{"formula": "YHBrI", "sg": "P63mc", "xc": "HISS", "theoretical lowest direct bandgap [eV]": 4.715, "directional harmonic mean hole mass ⟨1/mh*⟩⁻¹ [m₀]": 0.948}
{"formula": "RbTlS", "sg": "P3m1", "xc": "r2SCAN", "theoretical lowest direct bandgap [eV]": 1.910}